Relaxed structures from a DFT study of Se on Si's site at the Frank partial of interstitial type in Si (Fd-3m)

They can include metastable forms and reference structures, such as a clean host or a free molecule. Learned potentials proposed many of the starting structures, and made any amorphous part.

The defect in the dipole's cell (SeSi623), relaxed in r2SCAN:
624
Lattice="20.0514 -20.3168 -0.0005 20.2121 20.3168 -0.0013 0 0 15.3992" pbc="T T T"
Si 25.356 -12.399 0.02
Si 18.639 -9.769 0.017
Si 14.139 -9.124 0
Si 20.884 -9.031 0.039
Si 14.146 -6.743 0.041
Se 27.994 2.984 0.047
Si 25.556 6.814 0.034
Si 18.802 9.021 0.038
Si 25.584 9.202 -0.002
Si 21.05 9.772 0.015
Si 14.335 12.399 0.022
Si 25.371 -10.057 0.06
Si 27.657 -9.531 0.105
Si 27.652 -7.15 0.122
Si 20.901 -6.687 0.08
Si 29.917 -6.573 0.135
Si 23.174 -6.02 0.103
Si 16.377 -5.885 0.067
Si 23.201 -3.659 0.141
Si 16.387 -3.509 0.118
Si 11.801 -2.803 0.119
Si 18.663 -2.737 0.13
Si 21.038 2.744 0.127
Si 23.313 3.535 0.113
Si 16.457 3.604 0.14
Si 23.332 5.917 0.062
Si 16.5 5.98 0.1
Si 9.779 6.558 0.133
Si 18.779 6.67 0.078
Si 12.044 7.138 0.12
Si 12.041 9.518 0.105
Si 14.324 10.055 0.06
Si 29.931 -4.181 0.18
Si 25.475 -2.984 0.172
Si 18.71 -0.366 0.194
Si 20.985 0.372 0.195
Si 14.169 2.895 0.168
Si 9.758 4.163 0.177
Si 25.439 -0.61 0.308
Si 14.176 0.475 0.281
Si 11.915 -0.291 0.426
Si 27.675 -0.02 0.533
Si 8.296 -1.332 1.47
Si 31.337 1.362 1.463
Si 6.008 -1.132 1.595
Si 33.631 1.157 1.602
Si 19.737 -19.147 1.749
Si 35.824 -1.938 1.738
Si 33.71 -1.107 1.658
Si 5.948 1.129 1.652
Si 3.837 1.956 1.737
Si 37.801 1.98 1.732
Si 22.081 18.351 1.73
Si 19.933 19.159 1.748
Si 17.554 -15.995 1.833
Si 6.385 -4.758 1.838
Si 8.504 -3.626 1.839
Si 31.166 3.672 1.816
Si 33.295 4.796 1.827
Si 22.127 16.01 1.833
Si 24.115 -16.062 1.868
Si 19.75 -15.206 1.853
Si 26.442 -13.255 1.945
Si 13.082 -13.191 1.864
Si 19.749 -12.876 1.896
Si 15.266 -12.224 1.886
Si 21.985 -12.152 1.919
Si 15.273 -9.865 1.924
Si 10.818 -9.544 1.887
Si 17.501 -9.018 1.947
Si 10.861 -7.172 1.886
Si 33.325 -4.733 1.9
Si 35.618 -4.241 1.87
Si 6.361 4.737 1.898
Si 26.744 6.078 1.943
Si 28.856 7.26 1.879
Si 22.2 9.034 1.943
Si 28.896 9.629 1.888
Si 24.426 9.899 1.921
Si 17.705 12.155 1.919
Si 24.434 12.256 1.884
Si 19.939 12.885 1.895
Si 26.616 13.235 1.863
Si 13.251 13.257 1.947
Si 19.933 15.217 1.852
Si 28.741 -10.448 2.034
Si 22.004 -9.819 1.962
Si 24.281 -9.199 1.989
Si 31.002 -7.506 2.045
Si 24.298 -6.84 2.026
Si 17.516 -6.656 1.989
Si 12.982 -6.015 1.97
Si 19.777 -5.889 2.009
Si 12.97 -3.583 2.035
Si 24.48 2.713 2.014
Si 19.89 3.529 2.048
Si 19.922 5.893 2.005
Si 13.112 6.205 2.049
Si 22.184 6.671 1.985
Si 15.392 6.826 2.022
Si 8.695 7.491 2.043
Si 15.412 9.19 1.986
Si 17.687 9.819 1.96
Si 10.958 10.434 2.034
Si 26.58 -6.229 2.055
Si 26.61 -3.83 2.091
Si 19.807 -3.525 2.052
Si 22.093 -2.806 2.07
Si 15.23 -2.73 2.051
Si 22.11 -0.425 2.131
Si 17.572 0.422 2.126
Si 17.601 2.798 2.068
Si 10.794 3.157 2.136
Si 26.71 3.652 2.063
Si 13.074 3.8 2.084
Si 28.901 -3.238 2.173
Si 15.306 -0.337 2.178
Si 24.374 0.314 2.18
Si 10.877 0.721 2.426
Si 28.799 -0.847 2.479
Si 8.823 -0.064 3.333
Si 30.833 0.074 3.327
Si 5.03 -1.921 3.542
Si 34.631 1.944 3.542
Si 32.516 -1.585 3.58
Si 2.874 -1.156 3.645
Si 36.788 1.173 3.644
Si 7.149 1.599 3.572
Si 20.75 -18.344 3.679
Si 36.83 -1.141 3.662
Si 2.837 1.156 3.662
Si 34.499 4.237 3.746
Si 18.918 18.356 3.677
Si 20.826 -16.002 3.773
Si 23.044 -15.266 3.796
Si 16.459 -15.226 3.762
Si 23.076 -12.954 3.841
Si 16.43 -12.903 3.807
Si 18.642 -12.1 3.825
Si 11.957 -10.218 3.812
Si 9.71 -6.525 3.801
Si 5.18 -4.21 3.754
Si 9.728 -4.138 3.787
Si 32.241 -3.877 3.823
Si 7.445 3.882 3.82
Si 29.966 4.182 3.775
Si 29.99 6.575 3.792
Si 32.124 7.735 3.791
Si 25.592 9.187 3.842
Si 27.746 10.27 3.813
Si 21.052 12.113 3.823
Si 27.788 12.631 3.793
Si 23.264 12.925 3.805
Si 16.614 12.96 3.841
Si 23.224 15.246 3.764
Si 16.639 15.274 3.796
Si 18.855 16.013 3.773
Si 25.356 -12.401 3.872
Si 25.371 -10.06 3.911
Si 18.648 -9.759 3.868
Si 14.117 -9.156 3.852
Si 20.896 -9.015 3.89
Si 14.134 -6.765 3.891
Si 20.92 -6.664 3.931
Si 16.368 -5.897 3.918
Si 27.926 2.791 3.94
Si 23.344 5.905 3.904
Si 16.5 5.98 3.95
Si 18.78 6.669 3.927
Si 25.577 6.789 3.877
Si 18.802 9.021 3.887
Si 21.05 9.772 3.865
Si 14.324 10.054 3.91
Si 14.336 12.398 3.873
Si 27.656 -9.534 3.957
Si 27.654 -7.156 3.976
Si 29.925 -6.598 4
Si 23.199 -5.981 3.953
Si 23.239 -3.605 3.993
Si 16.38 -3.517 3.969
Si 25.526 -2.904 4.021
Si 11.8 -2.804 3.97
Si 18.658 -2.741 3.981
Si 18.706 -0.369 4.046
Si 20.98 0.37 4.047
Si 21.051 2.742 3.97
Si 14.17 2.895 4.018
Si 23.34 3.521 3.952
Si 16.457 3.604 3.99
Si 9.759 4.163 4.027
Si 9.779 6.558 3.983
Si 12.045 7.138 3.971
Si 12.041 9.518 3.956
Si 29.94 -4.216 4.055
Si 25.514 -0.481 4.135
Si 14.176 0.475 4.131
Si 11.915 -0.291 4.276
Si 27.784 0.258 4.286
Si 8.295 -1.332 5.32
Si 31.37 1.344 5.321
Si 6.007 -1.131 5.444
Si 33.66 1.15 5.449
Si 33.724 -1.113 5.506
Si 5.948 1.129 5.502
Si 19.734 -19.146 5.598
Si 35.834 -1.945 5.588
Si 3.837 1.956 5.588
Si 37.797 1.981 5.579
Si 22.079 18.353 5.579
Si 19.93 19.16 5.598
Si 24.115 -16.063 5.718
Si 17.554 -15.994 5.682
Si 19.75 -15.204 5.702
Si 13.078 -13.201 5.712
Si 19.752 -12.874 5.746
Si 15.262 -12.227 5.734
Si 10.811 -9.562 5.737
Si 10.857 -7.184 5.734
Si 6.384 -4.758 5.689
Si 33.328 -4.733 5.749
Si 35.622 -4.246 5.72
Si 8.502 -3.626 5.688
Si 31.185 3.647 5.677
Si 6.361 4.737 5.748
Si 33.3 4.788 5.681
Si 28.842 7.223 5.728
Si 28.89 9.603 5.734
Si 24.434 12.249 5.731
Si 19.939 12.884 5.745
Si 26.614 13.234 5.712
Si 19.933 15.216 5.702
Si 22.126 16.012 5.681
Si 26.442 -13.256 5.795
Si 21.987 -12.148 5.769
Si 15.272 -9.87 5.773
Si 22.01 -9.813 5.811
Si 24.285 -9.189 5.837
Si 17.501 -9.017 5.795
Si 17.518 -6.656 5.838
Si 12.978 -6.024 5.819
Si 26.729 6.043 5.805
Si 22.19 6.664 5.829
Si 22.203 9.028 5.789
Si 15.413 9.189 5.837
Si 17.688 9.819 5.81
Si 24.429 9.889 5.765
Si 17.706 12.155 5.768
Si 13.252 13.256 5.798
Si 28.742 -10.449 5.885
Si 31.006 -7.516 5.906
Si 24.307 -6.826 5.874
Si 26.588 -6.211 5.901
Si 19.78 -5.885 5.858
Si 26.622 -3.803 5.939
Si 12.967 -3.588 5.885
Si 19.812 -3.521 5.901
Si 22.099 -2.794 5.921
Si 15.228 -2.734 5.901
Si 24.478 2.738 5.892
Si 17.605 2.798 5.916
Si 19.897 3.527 5.894
Si 26.735 3.601 5.856
Si 13.075 3.799 5.934
Si 19.925 5.891 5.853
Si 13.113 6.204 5.899
Si 15.393 6.826 5.872
Si 8.695 7.49 5.894
Si 10.96 10.427 5.89
Si 28.901 -3.169 5.995
Si 22.124 -0.417 5.978
Si 15.304 -0.339 6.029
Si 24.392 0.342 6.031
Si 17.57 0.422 5.977
Si 10.795 3.156 5.987
Si 28.812 -0.729 6.296
Si 10.877 0.72 6.276
Si 8.823 -0.063 7.182
Si 30.857 0.079 7.194
Si 5.028 -1.919 7.391
Si 32.531 -1.585 7.43
Si 7.148 1.598 7.422
Si 34.638 1.94 7.397
Si 20.747 -18.343 7.528
Si 2.871 -1.156 7.495
Si 36.832 -1.142 7.513
Si 2.834 1.156 7.511
Si 36.794 1.172 7.496
Si 18.919 18.355 7.528
Si 20.827 -16.001 7.622
Si 23.045 -15.265 7.645
Si 16.46 -15.226 7.612
Si 9.708 -6.531 7.649
Si 5.177 -4.207 7.602
Si 9.726 -4.141 7.636
Si 29.964 4.172 7.624
Si 34.504 4.232 7.597
Si 29.99 6.565 7.643
Si 32.122 7.73 7.639
Si 27.785 12.624 7.64
Si 23.263 12.925 7.65
Si 23.223 15.247 7.61
Si 16.641 15.272 7.648
Si 18.856 16.012 7.623
Si 23.078 -12.952 7.69
Si 16.428 -12.904 7.655
Si 25.358 -12.396 7.72
Si 18.642 -12.099 7.674
Si 11.956 -10.222 7.662
Si 18.648 -9.759 7.716
Si 14.117 -9.158 7.7
Si 20.897 -9.012 7.739
Si 14.134 -6.766 7.74
Si 32.245 -3.873 7.672
Si 7.445 3.881 7.67
Si 25.57 6.786 7.729
Si 18.803 9.019 7.737
Si 25.586 9.182 7.694
Si 21.052 9.768 7.713
Si 27.743 10.259 7.659
Si 21.053 12.111 7.672
Si 14.337 12.398 7.723
Si 16.616 12.958 7.692
Si 25.374 -10.054 7.76
Si 27.659 -9.526 7.805
Si 27.655 -7.144 7.823
Si 20.922 -6.662 7.78
Si 29.92 -6.565 7.838
Si 23.201 -5.976 7.802
Si 16.369 -5.897 7.766
Si 23.244 -3.6 7.843
Si 16.382 -3.517 7.818
Si 11.799 -2.807 7.819
Si 18.661 -2.739 7.83
Si 21.046 2.747 7.827
Si 27.902 2.819 7.809
Si 23.325 3.528 7.813
Si 16.462 3.603 7.84
Si 23.337 5.909 7.761
Si 16.502 5.979 7.8
Si 9.78 6.556 7.833
Si 18.782 6.667 7.776
Si 12.046 7.133 7.822
Si 12.044 9.511 7.808
Si 14.325 10.054 7.76
Si 29.935 -4.166 7.889
Si 25.53 -2.894 7.873
Si 18.712 -0.367 7.894
Si 20.988 0.374 7.895
Si 14.173 2.894 7.868
Si 9.758 4.162 7.877
Si 25.519 -0.471 7.987
Si 14.176 0.474 7.981
Si 11.914 -0.292 8.126
Si 27.778 0.295 8.142
Si 8.295 -1.332 9.168
Si 31.376 1.353 9.182
Si 6.007 -1.132 9.294
Si 33.664 1.151 9.304
Si 19.735 -19.147 9.45
Si 35.834 -1.944 9.44
Si 33.724 -1.112 9.364
Si 5.947 1.129 9.352
Si 3.835 1.956 9.437
Si 37.799 1.98 9.433
Si 22.079 18.351 9.43
Si 19.931 19.159 9.449
Si 17.557 -15.994 9.531
Si 6.383 -4.756 9.535
Si 8.502 -3.625 9.536
Si 31.188 3.656 9.524
Si 33.305 4.791 9.532
Si 22.127 16.01 9.532
Si 24.115 -16.063 9.567
Si 19.752 -15.204 9.551
Si 26.442 -13.256 9.644
Si 13.08 -13.199 9.559
Si 19.754 -12.873 9.594
Si 15.264 -12.225 9.583
Si 21.988 -12.147 9.617
Si 15.273 -9.868 9.621
Si 10.811 -9.561 9.585
Si 17.502 -9.016 9.644
Si 10.857 -7.183 9.583
Si 33.327 -4.731 9.601
Si 35.621 -4.246 9.569
Si 6.36 4.737 9.597
Si 28.843 7.227 9.576
Si 22.2 9.031 9.642
Si 28.891 9.606 9.582
Si 24.424 9.9 9.611
Si 17.707 12.154 9.619
Si 24.431 12.256 9.578
Si 19.941 12.884 9.594
Si 26.612 13.237 9.557
Si 13.251 13.258 9.647
Si 19.934 15.216 9.552
Si 28.742 -10.447 9.732
Si 22.011 -9.812 9.66
Si 24.286 -9.187 9.686
Si 31.003 -7.507 9.742
Si 24.308 -6.824 9.723
Si 17.519 -6.655 9.687
Si 12.979 -6.023 9.668
Si 19.781 -5.884 9.707
Si 12.968 -3.588 9.733
Si 15.228 -2.733 9.749
Si 24.477 2.741 9.748
Si 26.731 3.612 9.732
Si 19.924 5.892 9.706
Si 26.727 6.054 9.662
Si 13.113 6.203 9.749
Si 22.187 6.666 9.684
Si 15.393 6.826 9.721
Si 8.695 7.491 9.742
Si 15.414 9.189 9.686
Si 17.689 9.818 9.66
Si 10.958 10.433 9.732
Si 26.589 -6.208 9.751
Si 26.623 -3.799 9.789
Si 19.813 -3.52 9.75
Si 28.901 -3.155 9.85
Si 22.101 -2.793 9.771
Si 22.126 -0.416 9.828
Si 17.574 0.422 9.826
Si 17.606 2.798 9.77
Si 10.795 3.156 9.836
Si 19.899 3.528 9.752
Si 13.075 3.798 9.784
Si 15.306 -0.338 9.878
Si 24.391 0.344 9.885
Si 10.877 0.72 10.125
Si 28.805 -0.711 10.156
Si 8.823 -0.064 11.031
Si 30.852 0.092 11.054
Si 5.029 -1.921 11.241
Si 32.521 -1.582 11.283
Si 2.873 -1.157 11.345
Si 36.791 1.172 11.348
Si 7.148 1.598 11.271
Si 34.635 1.944 11.255
Si 20.748 -18.344 11.379
Si 36.831 -1.142 11.366
Si 2.836 1.155 11.362
Si 34.509 4.238 11.446
Si 18.918 18.356 11.379
Si 20.826 -16.002 11.472
Si 23.044 -15.266 11.495
Si 16.466 -15.224 11.462
Si 23.076 -12.953 11.54
Si 16.433 -12.902 11.502
Si 18.645 -12.098 11.522
Si 11.957 -10.215 11.512
Si 14.118 -9.155 11.549
Si 9.71 -6.522 11.496
Si 5.18 -4.21 11.453
Si 9.728 -4.136 11.483
Si 32.24 -3.873 11.522
Si 7.445 3.881 11.519
Si 29.971 4.188 11.469
Si 29.993 6.581 11.492
Si 32.127 7.737 11.486
Si 25.585 9.208 11.538
Si 27.743 10.278 11.501
Si 21.053 12.113 11.523
Si 27.787 12.638 11.485
Si 23.264 12.925 11.502
Si 16.615 12.959 11.541
Si 23.225 15.246 11.462
Si 16.64 15.274 11.498
Si 18.856 16.012 11.473
Si 25.356 -12.399 11.569
Si 25.372 -10.057 11.608
Si 18.65 -9.758 11.565
Si 20.898 -9.013 11.588
Si 14.134 -6.763 11.59
Si 20.921 -6.662 11.629
Si 16.369 -5.896 11.615
Si 23.34 5.911 11.616
Si 16.5 5.98 11.65
Si 18.78 6.669 11.627
Si 25.562 6.819 11.568
Si 18.802 9.021 11.588
Si 21.05 9.772 11.564
Si 14.324 10.055 11.609
Si 14.336 12.399 11.572
Si 27.657 -9.53 11.653
Si 27.653 -7.151 11.67
Si 29.92 -6.577 11.679
Si 23.201 -5.978 11.651
Si 29.932 -4.187 11.729
Si 23.242 -3.602 11.693
Si 16.382 -3.516 11.667
Si 25.529 -2.898 11.724
Si 11.8 -2.803 11.668
Si 18.659 -2.74 11.679
Si 18.713 -0.367 11.744
Si 20.99 0.371 11.748
Si 21.053 2.744 11.684
Si 27.916 2.823 11.669
Si 14.17 2.894 11.718
Si 23.341 3.527 11.675
Si 16.458 3.604 11.689
Si 9.759 4.163 11.726
Si 9.779 6.558 11.682
Si 12.044 7.138 11.67
Si 12.041 9.519 11.654
Si 25.513 -0.473 11.841
Si 14.177 0.475 11.83
Si 11.915 -0.29 11.974
Si 27.768 0.289 12.021
Si 8.296 -1.332 13.019
Si 6.008 -1.132 13.144
Si 31.361 1.358 13.055
Si 33.715 -1.109 13.215
Si 5.948 1.129 13.202
Si 33.652 1.154 13.158
Si 19.734 -19.147 13.3
Si 35.827 -1.941 13.291
Si 3.837 1.956 13.286
Si 37.798 1.98 13.283
Si 22.08 18.351 13.28
Si 19.932 19.159 13.299
Si 24.115 -16.062 13.417
Si 17.554 -15.995 13.383
Si 19.75 -15.206 13.402
Si 13.089 -13.186 13.406
Si 19.75 -12.875 13.445
Si 15.271 -12.221 13.43
Si 10.817 -9.541 13.434
Si 10.86 -7.17 13.431
Si 6.386 -4.758 13.387
Si 33.325 -4.731 13.45
Si 35.619 -4.243 13.419
Si 8.504 -3.626 13.387
Si 31.195 3.677 13.367
Si 6.36 4.737 13.447
Si 33.313 4.802 13.381
Si 28.853 7.275 13.418
Si 28.892 9.639 13.425
Si 24.434 12.256 13.431
Si 19.94 12.885 13.445
Si 26.616 13.235 13.41
Si 19.933 15.216 13.402
Si 22.127 16.01 13.382
Si 26.442 -13.255 13.494
Si 21.985 -12.151 13.467
Si 15.276 -9.863 13.47
Si 22.006 -9.817 13.51
Si 24.283 -9.195 13.534
Si 17.503 -9.016 13.493
Si 17.518 -6.654 13.536
Si 12.982 -6.015 13.518
Si 26.696 3.739 13.488
Si 26.723 6.132 13.503
Si 22.183 6.672 13.532
Si 22.2 9.035 13.492
Si 15.412 9.19 13.536
Si 17.687 9.82 13.51
Si 24.426 9.899 13.466
Si 17.706 12.156 13.469
Si 13.25 13.258 13.496
Si 28.741 -10.447 13.582
Si 31 -7.503 13.593
Si 24.301 -6.835 13.572
Si 26.583 -6.221 13.598
Si 19.779 -5.887 13.557
Si 26.621 -3.818 13.635
Si 12.969 -3.583 13.583
Si 19.81 -3.522 13.599
Si 22.096 -2.802 13.621
Si 15.23 -2.73 13.599
Si 24.493 2.734 13.625
Si 17.601 2.798 13.617
Si 19.89 3.529 13.597
Si 13.074 3.799 13.633
Si 19.921 5.893 13.555
Si 13.112 6.205 13.598
Si 15.392 6.826 13.571
Si 8.695 7.492 13.592
Si 10.957 10.436 13.583
Si 28.905 -3.179 13.678
Si 22.127 -0.421 13.681
Si 15.306 -0.337 13.727
Si 17.572 0.422 13.675
Si 10.794 3.157 13.685
Si 24.399 0.321 13.754
Si 28.771 -0.761 14.031
Si 10.877 0.721 13.975
Si 8.824 -0.064 14.882
Si 30.81 0.069 14.901
Si 5.03 -1.921 15.091
Si 32.506 -1.582 15.13
Si 7.149 1.598 15.121
Si 34.632 1.94 15.105
Si 20.75 -18.344 15.228
Si 2.874 -1.157 15.195
Si 36.831 -1.141 15.214
Si 2.837 1.156 15.211
Si 36.79 1.172 15.199
Si 18.918 18.356 15.228
Si 20.827 -16.002 15.322
Si 23.044 -15.266 15.345
Si 16.459 -15.229 15.313
Si 9.711 -6.525 15.349
Si 5.18 -4.21 15.303
Si 9.729 -4.138 15.336
Si 34.502 4.232 15.3
Si 30.092 4.43 15.302
Si 30.057 6.743 15.335
Si 32.182 7.818 15.336
Si 27.789 12.631 15.341
Si 23.225 15.247 15.313
Si 16.638 15.276 15.347
Si 18.855 16.013 15.323
Si 23.076 -12.953 15.39
Si 16.425 -12.908 15.355
Si 18.637 -12.107 15.374
Si 11.986 -10.159 15.361
Si 32.24 -3.875 15.372
Si 7.445 3.881 15.369
Si 27.745 10.27 15.36
Si 21.053 12.114 15.373
Si 23.265 12.925 15.354
Si 16.614 12.961 15.391
